Simulation summary

Calculations on trigonal NiCo2Fe3 [P-3m1, #164] (+2.25% biaxial strain in the (0001) plane, other dimensions held) with PBEsol (remark: doubtful) yield an energy relative to the unstrained cell of 15.87 meV/atom.
Calculations on 1T-tin(IV) sulfide (+1.6% biaxial strain in the (0001) plane) with B3LYP yield a calculated band gap of 2.25 eV. As measured, SnS2 (P-3m1) has a band gap of 2.1 eV (n-type).
Calculations on K6NCl3 [Fm-3m] with PET-MAD-S 1.6 (machine-learned potential) yield a lowest optical phonon at the zone centre (negative if imaginary) of -78.87 cm⁻¹.
Calculations on monoclinic PtSnS4 [P2/m, #10] (-1% biaxial strain in the (100) plane) with PET-OMat-S+D3(BJ) (machine-learned potential) yield a volume of 19.7 Å³/atom.
With PBE, we obtain for monoclinic SrBa3O2I4 [Cm, #8] (-3.6% uniaxial strain along [010], other dimensions held) (remark: doubtful) an energy relative to the unstrained cell of 8.700 meV/atom.
Calculations on a sheet of Sb4S3SeTe2 (+2% uniaxial strain along a shortest lattice vector) with PET-OMat-S (machine-learned potential) (remark: without LO-TO splitting) yield a highest zone-center phonon frequency of 243 cm-1.
Calculations on tetragonal AlCuTi2 [P4/mmm, #123] with PW91 yield a density of states within about 0.2 eV of the Fermi level of 1.143 states/eV per atom and a mean Fermi velocity of 3.015 10⁵ m/s.
Calculations on cubic yttria with r2SCAN+rVV10 (remark: doubtful: it includes the strain energy of another functional's geometry) yield a formation energy of -3.99 eV/atom. In experiments on it, the formation enthalpy is -1900 kJ/mol (298 K).
Calculations on cubic Hg4Mn8B [Fd-3m, #227] with PBE yield a largest spin moment on one atom of 3.890 μB.
Calculations on cubic SbO [Pm-3m, #221] with PBE yield a volume of 17.2 Å³/atom.
Calculations on rhombohedral IrCo3Si4 [R3, #146] with PET-OMat-S (machine-learned potential) yield a lowest optical phonon at the zone centre (negative if imaginary) of 121.3 cm⁻¹.
With PBE, we obtain for rhombohedral sodium metathioborate [R3m, #160] a mean electron effective mass of 0.20 m_e.